{"formula": "methylated amorphous SiO2 (a model of SiOCH), with 2.8 Si-CH3 and 1.4 OH per nm², carrying the product of O-H* + Ru(C6H6)(chd) → O-Ru(C6H6)(chd·H)*", "case": "reaction Ru(C6H6)(chd·H)* + H2 → Ru(chd·H)(H2)* + C6H6 (with further changes of bonds), 1.45 nm² cell, gas at 10 Pa", "xc": "transition-state theory on optB88-vdW//r2SCAN+rVV10", "remark": "not checked against measurements; a lower path may exist; one patch of a glass that a learned potential made; other bonds change too; the slab may have a lower form", "log10 of the reverse rate constant in s⁻¹ (250 °C)": 7.8}